Relaxed structures from a DFT study of Zn on Ga's site in Ga7AlAs8 (F-43m)

They can include metastable forms and reference structures, such as a clean host or a free molecule. Learned potentials proposed many of the starting structures, and made any amorphous part.

A periodic cell (Al4As32Ga27Zn, charge -1), relaxed in r2SCAN with forces of up to 0.17 eV/Å left:
64
Lattice="0 11.3396 0 -11.3396 0 0 0 0 11.3396" pbc="T T T"
Ga -2.827 2.824 0.016
Al -0.008 5.662 0.002
Ga -8.518 8.512 0.016
Al -5.677 11.332 0.001
Zn -0.009 11.332 0.008
As -7.094 1.416 1.411
As -1.398 1.409 1.396
As -9.923 4.245 1.412
As -4.254 4.254 1.416
As -7.085 7.087 1.416
As -1.414 7.102 1.406
As -9.931 9.942 1.396
As -4.237 9.927 1.407
Ga -2.821 0.031 2.817
Ga -5.674 2.831 2.829
Ga -0.02 2.825 2.825
Ga -8.51 5.667 2.829
Ga -2.83 5.683 2.824
Ga -11.309 8.518 2.815
Ga -5.657 8.511 2.826
Ga -8.515 11.319 2.824
As -7.089 4.252 4.249
As -1.413 9.925 4.234
As -9.934 1.404 4.25
As -4.258 1.414 4.255
As -1.421 4.258 4.25
As -9.927 7.081 4.255
As -4.259 7.081 4.255
As -7.084 9.919 4.251
Ga -5.674 0.002 5.67
Ga -8.512 2.829 5.659
Ga -2.833 2.833 5.668
Ga -11.338 5.665 5.67
Al -5.675 5.664 5.672
Ga -8.508 8.505 5.669
Ga -2.83 8.51 5.654
Al -0.009 11.332 5.674
As -7.093 1.416 7.086
As -1.419 1.418 7.091
As -9.924 4.248 7.088
As -4.253 4.251 7.086
As -7.088 7.085 7.087
As -1.419 7.086 7.079
As -9.923 9.921 7.091
As -4.254 9.921 7.08
Ga -8.523 0.022 8.518
Ga -11.316 2.817 8.518
Ga -5.665 2.828 8.506
Ga -8.512 5.674 8.508
Ga -2.831 5.667 8.504
Ga -5.672 8.506 8.504
Ga -0.022 8.512 8.513
Ga -2.827 11.319 8.512
As -9.953 1.387 9.949
As -4.254 1.407 9.93
As -7.089 4.25 9.92
As -1.418 4.244 9.918
As -9.935 7.085 9.929
As -4.26 7.078 9.921
As -7.096 9.92 9.918
As -1.398 9.942 9.927
Ga -8.521 2.818 11.309
Ga -5.674 5.666 11.337
Ga -2.821 8.519 11.301

A periodic cell (Al4As32Ga27Zn, charge -1), relaxed in r2SCAN with forces of up to 0.17 eV/Å left:
64
Lattice="0 11.3396 0 -11.3396 0 0 0 0 11.3396" pbc="T T T"
Ga -0.023 0.011 0.007
Ga -2.823 2.809 0.001
Ga -8.516 2.862 0.011
Al -11.324 5.652 0.016
Ga -5.67 5.665 0.004
Al -5.673 11.336 0.004
As -7.089 1.42 1.412
As -1.39 1.445 1.426
As -9.942 4.234 1.435
As -4.239 4.251 1.415
As -7.089 7.09 1.419
As -1.415 7.085 1.415
As -9.918 9.932 1.416
As -4.247 9.92 1.415
Ga -2.813 0.019 2.798
Zn -11.329 2.833 2.841
Ga -5.667 2.836 2.83
Ga -8.515 5.654 2.807
Ga -11.334 8.505 2.83
Ga -5.662 8.503 2.829
Ga -8.509 0.016 2.855
Ga -2.823 5.666 2.856
As -9.938 1.425 4.24
As -4.237 1.422 4.245
As -1.392 4.244 4.225
As -7.09 4.252 4.248
As -7.078 9.92 4.247
As -1.408 9.937 4.24
As -9.922 7.077 4.25
As -4.258 7.086 4.258
Ga -8.513 2.811 5.649
Al -11.315 0.007 5.662
Ga -5.662 0.009 5.66
Ga -2.816 2.869 5.651
Al -5.675 5.664 5.671
Ga -0.023 5.662 5.661
Ga -8.503 8.503 5.663
Ga -2.826 8.515 5.654
As -7.08 1.422 7.085
As -1.41 1.426 7.072
As -9.918 4.25 7.075
As -4.249 4.255 7.086
As -7.084 7.09 7.087
As -1.416 7.098 7.085
As -9.918 9.921 7.087
As -4.247 9.926 7.081
Ga -8.504 0.008 8.503
Ga -2.827 0.012 8.495
Ga -11.335 2.837 8.502
Ga -5.663 2.839 8.502
Ga -8.508 5.672 8.501
Ga -2.826 5.669 8.503
Ga -11.329 8.503 8.504
Ga -5.664 8.508 8.503
As -9.922 1.419 9.931
As -4.26 1.411 9.921
As -7.087 4.252 9.917
As -1.414 4.251 9.925
As -9.932 7.078 9.93
As -4.254 7.08 9.923
As -7.087 9.925 9.918
As -1.413 9.921 9.912
Ga -8.507 8.506 11.333
Ga -2.83 8.504 11.334

A periodic cell (Al8As64Ga55Zn, charge -1), relaxed in r2SCAN:
128
Lattice="-11.3396 0 11.3396 0 11.3396 11.3396 -11.3396 11.3396 0" pbc="T T T"
Ga -0.025 0.017 0.016
Ga -2.818 2.808 0.013
Ga -5.665 5.663 0.006
Ga -8.51 8.508 0.003
As -1.402 1.433 1.432
As -4.24 4.252 1.418
As -7.086 7.088 1.418
As -9.921 9.933 1.417
Ga -2.819 0.014 2.807
Ga -5.66 2.836 2.834
Ga -8.503 5.669 2.837
Ga -11.34 8.516 2.833
Ga -5.666 8.505 2.84
Ga -2.818 5.657 2.862
Ga -8.52 11.361 2.86
As -1.402 4.238 4.237
As -7.087 9.923 4.244
As -9.936 12.765 4.247
As -4.242 1.419 4.251
As -7.08 4.256 4.253
As -9.921 7.093 4.252
As -4.254 7.087 4.25
As -12.755 9.934 4.251
Ga -8.518 14.149 5.65
Ga -5.664 0.006 5.664
Ga -8.503 2.839 5.667
Ga -2.82 2.863 5.656
Ga -11.335 5.67 5.67
Al -5.665 5.673 5.672
Ga -0.026 5.654 5.653
Ga -14.168 8.51 5.661
Ga -8.502 8.512 5.673
Ga -2.837 8.5 5.67
Ga -5.676 11.338 5.671
Al -11.316 11.352 5.657
As -7.086 1.419 7.086
As -9.921 4.252 7.093
As -4.254 4.251 7.086
As -12.756 7.087 7.085
As -7.086 7.087 7.085
As -1.411 7.088 7.086
As -15.59 9.923 7.087
As -9.928 9.923 7.087
As -4.251 9.925 7.086
As -12.754 12.758 7.075
As -7.086 12.764 7.087
As -9.922 15.592 7.075
Ga -8.508 0.003 8.508
Ga -11.341 2.834 8.517
Ga -5.666 2.841 8.503
Ga -14.169 5.663 8.509
Ga -8.501 5.675 8.51
Ga -2.838 5.673 8.498
Ga -11.334 8.506 8.503
Ga -5.671 8.507 8.504
Ga -0.003 8.506 8.504
Ga -14.168 11.349 8.499
Ga -8.502 11.337 8.497
Ga -2.836 11.341 8.51
Ga -11.341 14.176 8.493
Ga -5.666 14.17 8.504
Ga -8.511 17.006 8.499
As -9.921 1.417 9.932
As -7.087 4.246 9.921
As -12.755 4.254 9.932
As -15.592 7.086 9.924
As -9.928 7.089 9.921
As -4.253 7.088 9.923
As -18.426 9.924 9.924
As -12.757 9.924 9.922
As -7.087 9.925 9.922
As -1.411 9.924 9.922
As -15.592 12.758 9.923
As -9.922 12.758 9.917
As -4.255 12.76 9.923
As -12.757 15.595 9.917
As -7.087 15.592 9.921
As -9.926 18.426 9.923
Ga -5.676 5.672 11.337
Ga -14.169 8.5 11.346
Ga -8.501 8.5 11.335
Ga -2.837 8.512 11.338
Al -17.012 11.344 11.342
Ga -11.335 11.339 11.338
Al -5.665 11.337 11.336
Ga -14.174 14.179 11.336
Ga -8.503 14.172 11.34
Al -11.344 17.011 11.337
Ga -8.52 2.861 11.358
Al -11.316 5.659 11.35
As -9.935 4.249 12.762
As -12.755 7.076 12.755
As -7.085 7.089 12.762
As -15.592 9.924 12.756
As -9.921 9.918 12.758
As -4.254 9.924 12.759
As -18.432 12.755 12.753
As -12.757 12.757 12.756
As -7.08 12.756 12.753
As -15.597 15.592 12.757
As -9.923 15.596 12.754
As -12.755 18.432 12.753
Ga -8.519 5.652 14.148
Ga -11.341 8.493 14.175
Ga -5.666 8.506 14.169
Ga -14.175 11.338 14.177
Ga -8.503 11.343 14.171
Zn -22.667 14.176 14.174
Ga -17.024 14.175 14.174
Ga -11.336 14.176 14.173
Ga -14.174 17.013 14.169
As -9.921 7.078 15.592
As -12.756 9.92 15.592
As -7.088 9.923 15.59
As -15.597 12.757 15.592
As -9.925 12.755 15.595
As -18.433 15.596 15.593
As -12.758 15.593 15.592
As -15.592 18.426 15.592
Ga -8.509 8.5 17.006
Al -11.343 11.338 17.01
Ga -14.176 14.171 17.012
Al -17.011 17.006 17.004
As -9.924 9.925 18.425
As -12.755 12.756 18.429
As -15.592 15.594 18.425
As -18.425 18.423 18.424
Ga -17.012 19.844 19.844

A periodic cell (Al4As32Ga27Zn, charge -1), relaxed in HSE06:
64
Lattice="0 11.3396 0 -11.3396 0 0 0 0 11.3396" pbc="T T T"
Al -5.677 0 0.004
Ga -0.023 0.009 0.005
Ga -2.826 2.812 0
Ga -8.516 2.859 0.009
Al -11.318 5.653 0.014
Ga -5.666 5.667 -0.001
Ga -2.827 8.506 0.001
As -7.09 1.419 1.416
As -1.407 1.429 1.413
As -9.928 4.245 1.423
As -4.242 4.255 1.415
As -7.08 7.09 1.417
As -1.413 7.08 1.414
As -9.919 9.93 1.413
As -4.256 9.922 1.41
Ga -2.818 0.012 2.799
Zn -11.33 2.829 2.838
Ga -5.666 2.837 2.832
Ga -8.514 5.66 2.807
Ga -11.335 8.506 2.831
Ga -5.662 8.505 2.83
Ga -8.513 0.013 2.856
Ga -2.824 5.666 2.858
As -4.237 1.42 4.246
As -7.09 4.256 4.249
As -1.404 4.253 4.238
As -7.076 9.923 4.246
As -1.41 9.935 4.247
As -9.924 1.416 4.254
As -9.92 7.083 4.252
As -4.262 7.086 4.256
Al -11.312 0.006 5.661
Ga -5.66 0.007 5.661
Ga -8.511 2.812 5.655
Ga -2.819 2.867 5.653
Al -5.674 5.664 5.669
Ga -0.024 5.665 5.658
Ga -8.502 8.509 5.661
Ga -2.828 8.509 5.656
As -7.076 1.421 7.087
As -1.408 1.423 7.07
As -9.92 4.256 7.076
As -4.254 4.255 7.086
As -7.088 7.086 7.082
As -1.414 7.097 7.089
As -9.919 9.92 7.088
As -4.244 9.926 7.082
Ga -8.501 0.004 8.501
Ga -2.826 0.014 8.496
Ga -11.335 2.838 8.501
Ga -5.662 2.837 8.504
Ga -8.507 5.669 8.504
Ga -2.83 5.67 8.502
Ga -11.331 8.505 8.505
Ga -5.666 8.507 8.497
As -9.92 1.415 9.924
As -4.261 1.41 9.921
As -7.083 4.249 9.919
As -1.414 4.256 9.924
As -9.93 7.082 9.924
As -4.25 7.091 9.922
As -7.084 9.921 9.921
As -1.416 9.922 9.912
Ga -8.507 8.502 11.337

A periodic cell (Al4As32Ga27Zn, net moment 1 μB), relaxed in HSE06:
64
Lattice="0 11.3396 0 -11.3396 0 0 0 0 11.3396" pbc="T T T"
Al -5.673 0 0.006
Ga -0.002 0.013 0.008
Ga -2.823 2.828 0.002
Ga -8.509 2.863 0.012
Al -11.32 5.659 0.014
Ga -5.666 5.673 0.001
Ga -2.827 8.506 0.001
As -7.091 1.416 1.412
As -1.417 1.419 1.411
As -9.936 4.242 1.418
As -4.248 4.254 1.414
As -7.086 7.089 1.414
As -1.417 7.08 1.413
As -9.918 9.925 1.415
As -4.256 9.917 1.409
Ga -2.822 0.01 2.811
Zn -11.321 2.837 2.843
Ga -5.666 2.838 2.831
Ga -8.51 5.66 2.807
Ga -11.336 8.508 2.831
Ga -5.66 8.505 2.833
Ga -8.499 0.013 2.859
Ga -2.827 5.677 2.859
As -9.931 1.403 4.247
As -4.244 1.421 4.245
As -1.418 4.248 4.233
As -7.092 4.253 4.245
As -9.922 7.08 4.244
As -7.077 9.916 4.249
As -1.411 9.931 4.245
As -4.264 7.088 4.259
Al -11.316 0.003 5.667
Ga -5.657 0.01 5.664
Ga -8.507 2.818 5.651
Ga -2.822 2.866 5.659
Al -5.673 5.667 5.67
Ga -0.01 5.667 5.657
Ga -8.499 8.506 5.665
Ga -2.825 8.515 5.659
As -7.082 1.416 7.083
As -1.412 1.422 7.071
As -9.923 4.248 7.072
As -4.257 4.256 7.086
As -7.087 7.085 7.084
As -1.419 7.091 7.083
As -9.92 9.916 7.087
As -4.248 9.924 7.082
Ga -8.5 0.006 8.504
Ga -2.822 0.018 8.498
Ga -11.336 2.837 8.501
Ga -5.659 2.843 8.505
Ga -8.503 5.674 8.503
Ga -2.825 5.671 8.504
Ga -11.323 8.507 8.507
Ga -5.663 8.511 8.502
As -9.92 1.42 9.922
As -4.261 1.407 9.92
As -7.086 4.249 9.914
As -1.413 4.254 9.922
As -9.93 7.079 9.922
As -4.253 7.084 9.917
As -7.087 9.922 9.917
As -1.42 9.92 9.913
Ga -8.501 8.506 11.335

A periodic cell (Al4As32Ga27Zn, charge -1), relaxed in DD-RSH-CAM:
64
Lattice="0 11.3396 0 -11.3396 0 0 0 0 11.3396" pbc="T T T"
Al -5.678 -0.001 0.005
Ga -0.023 0.006 0.003
Ga -8.515 2.858 0.006
Al -11.32 5.654 0.013
Ga -5.667 5.667 -0.001
Ga -2.827 8.506 0
As -7.088 1.418 1.413
As -1.41 1.425 1.407
As -9.926 4.252 1.416
As -4.242 4.255 1.414
As -7.079 7.091 1.416
As -1.41 7.08 1.411
As -9.919 9.93 1.412
As -4.258 9.924 1.407
Ga -2.82 0.012 2.799
Zn -11.33 2.828 2.839
Ga -5.664 2.837 2.832
Ga -8.513 5.663 2.807
Ga -11.334 8.506 2.831
Ga -5.662 8.505 2.83
Ga -8.51 0.01 2.856
Ga -2.827 5.669 2.858
As -4.237 1.419 4.247
As -1.408 4.259 4.243
As -7.075 9.922 4.247
As -1.407 9.938 4.248
As -9.921 1.407 4.262
As -7.088 4.258 4.251
As -9.92 7.083 4.253
As -4.266 7.084 4.26
Al -11.313 0.003 5.664
Ga -5.66 0.006 5.661
Ga -8.509 2.812 5.657
Ga -2.82 2.868 5.653
Al -5.676 5.663 5.67
Ga -0.024 5.667 5.661
Ga -8.502 8.508 5.66
Ga -2.828 8.51 5.656
As -7.074 1.421 7.088
As -1.406 1.421 7.067
As -9.919 4.257 7.077
As -4.257 4.258 7.084
As -7.085 7.085 7.08
As -1.415 7.099 7.09
As -9.92 9.922 7.087
As -4.244 9.926 7.082
Ga -8.5 0.005 8.501
Ga -2.826 0.013 8.495
Ga -11.334 2.838 8.501
Ga -5.662 2.837 8.504
Ga -8.507 5.669 8.504
Ga -2.831 5.671 8.502
Ga -11.33 8.505 8.505
Ga -5.665 8.506 8.497
As -9.92 1.414 9.924
As -4.265 1.405 9.923
As -7.082 4.25 9.918
As -1.412 4.259 9.926
As -9.933 7.079 9.927
As -4.25 7.09 9.922
As -7.081 9.923 9.922
As -1.417 9.92 9.91
Ga -2.828 2.812 11.338
Ga -8.507 8.502 11.337

A periodic cell (Al4As32Ga27Zn, net moment 1 μB), relaxed in DD-RSH-CAM:
64
Lattice="0 11.3396 0 -11.3396 0 0 0 0 11.3396" pbc="T T T"
Al -5.674 -0.001 0.007
Ga -0.001 0.01 0.006
Ga -2.825 2.829 -0.001
Ga -8.508 2.862 0.009
Al -11.321 5.66 0.013
Ga -5.666 5.673 0.001
Ga -2.827 8.505 0
As -7.09 1.415 1.409
As -1.422 1.414 1.404
As -9.934 4.249 1.411
As -4.248 4.254 1.413
As -7.085 7.09 1.413
As -1.415 7.079 1.41
As -9.917 9.924 1.414
As -4.258 9.919 1.406
Ga -2.824 0.009 2.811
Zn -11.321 2.835 2.844
Ga -5.665 2.838 2.832
Ga -8.509 5.662 2.807
Ga -11.335 8.508 2.831
Ga -5.66 8.505 2.832
Ga -8.498 0.01 2.859
Ga -2.829 5.679 2.859
As -4.244 1.42 4.245
As -7.089 4.256 4.247
As -1.422 4.254 4.238
As -9.922 7.08 4.244
As -1.409 9.934 4.247
As -9.929 1.394 4.256
As -4.269 7.086 4.263
As -7.075 9.915 4.25
Al -11.317 0 5.67
Ga -5.656 0.009 5.665
Ga -8.505 2.818 5.654
Ga -2.823 2.866 5.659
Al -5.675 5.666 5.672
Ga -0.01 5.669 5.66
Ga -8.499 8.506 5.665
Ga -2.825 8.515 5.659
As -7.081 1.416 7.084
As -1.41 1.42 7.068
As -9.923 4.248 7.073
As -4.259 4.259 7.085
As -7.085 7.084 7.081
As -1.42 7.093 7.084
As -9.92 9.918 7.086
As -4.248 9.924 7.083
Ga -8.5 0.007 8.504
Ga -2.822 0.017 8.498
Ga -11.335 2.837 8.502
Ga -5.659 2.843 8.506
Ga -8.503 5.674 8.502
Ga -2.826 5.672 8.505
Ga -11.323 8.507 8.507
Ga -5.662 8.511 8.502
As -9.92 1.419 9.921
As -4.265 1.403 9.922
As -7.085 4.25 9.913
As -1.41 4.257 9.923
As -9.933 7.077 9.925
As -4.254 7.084 9.917
As -7.083 9.925 9.919
As -1.421 9.919 9.912
Ga -8.501 8.506 11.335
